First-principles data

r²SCAN ΔSCF on r²SCAN+rVV10 geometries gives a Mg atom (in C5H5Mg; bonded to 5 C, and to 4 Cu of the surface) of reacted MgCp2 (split into C5H5Mg (on Cu) and C5H5 (on Cu)) on bare Cu(100) (coverage 0.99 per nm²) (remark: not checked against measurements; other products may be lower) a core-level Mg 2p3/2 binding-energy shift (relative to Mg bonded to 10 C in gaseous MgCp2, after adding the adsorbate-free surface's work function) of -2.21 eV, an initial-state part of the Mg 2p3/2 shift (relative to Mg bonded to 10 C in gaseous MgCp2, after adding the adsorbate-free surface's work function) of 0.45 eV and a final-state (screening) part of the Mg 2p3/2 shift (relative to Mg bonded to 10 C in gaseous MgCp2, after adding the adsorbate-free surface's work function) of -2.66 eV.
r²SCAN ΔSCF on r²SCAN+rVV10 geometries predicts that a surface Mg atom (bonded to H and 5 O; level with the adsorbate-free surface's top heavy atom) beside intact adsorbed SiH2(NEt2)2 on bare MgO (100) substrate (at a coverage of 0.57/nm²) (remark: its lab check passed, but had no case like this) has a Mg 2p3/2 CLS relative to the substrate component of 0.55 eV, an initial-state component of the Mg 2p3/2 binding energy shift with respect to the substrate line of 0.48 eV and a Mg 2p3/2 XPS shift due to final-state effects, measured from the substrate's own peak of 0.07 eV.